Computed values

Compound  Symmetry  Theory  Result
AsPtSe  P213, No. 198  r2SCAN  N(E_F) including spin-orbit coupling 0.54 per eV per atom
gold indium telluride (AuIn2Te4)  P3m1, No. 156  r²SCAN+rVV10  N(E_F) including spin-orbit coupling 0.26 per eV per atom
Pa-Tl compound Pa7Tl  Fm-3m, No. 225  r2SCAN  N(E_F) including spin-orbit coupling 1.70 per eV per atom
CrRhPt2  I4/mmm  r2SCAN  N(E_F) including spin-orbit coupling 1.06 per eV per atom; cohesive energy E_c including the spin-orbit interaction 5.02 eV atom⁻¹
Mg-Pt compound Mg4Pt  Pbam, No. 55  r2SCAN  N(E_F) including spin-orbit coupling 0.38 per eV per atom; cohesive energy E_c including the spin-orbit interaction 2.79 eV atom⁻¹
cesium sodium manganese iodide (Cs3NaMn2I9)  P-3m1, No. 164  r²SCAN+U+rVV10  N(E_F) including spin-orbit coupling 0.34 per eV per atom
yttrium palladium antimonide (YPd2Sb2)  P4/nmm, No. 129  r2SCAN  N(E_F) including spin-orbit coupling 0.56 per eV per atom
Sc-Hf-Ni-Sn compound ScHfNi2Sn2  P3m1, No. 156  r2SCAN  N(E_F) including spin-orbit coupling 0.65 per eV per atom
platinum nickel germanide (Pt2NiGe)  I4/mcm, No. 140  r2SCAN  N(E_F) including spin-orbit coupling 0.19 per eV per atom
yttrium iridium boride (Y3Ir7B2)  R-3m, No. 166  r2SCAN  N(E_F) including spin-orbit coupling 0.81 per eV per atom; cohesive energy E_c including the spin-orbit interaction 6.58 eV atom⁻¹
Ag2Al3Hf2IrZr  Amm2, No. 38  r2SCAN  N(E_F) including spin-orbit coupling 0.60 per eV per atom
Y-Th-Pd compound YThPd6  P4/mmm, No. 123  r2SCAN  N(E_F) including spin-orbit coupling 0.15 per eV per atom